DFT results

Calculations on Ru(OH)* → Ru* + OH* on the Ru(101̄1) surface with harmonic transition-state theory on rev-vdW-DF2 (remark: this method missed its lab check on barriers) yield a base-10 logarithm of the forward reaction rate constant in s⁻¹ at 200 °C of 3.3, a base-10 logarithm of the forward reaction rate constant in s⁻¹ at 300 °C of 4.7, a base-10 logarithm of the forward reaction rate constant in s⁻¹ at 400 °C of 5.7 and a log10 k_b (s⁻¹ per site, unit coverages) at 300 °C of 7.5.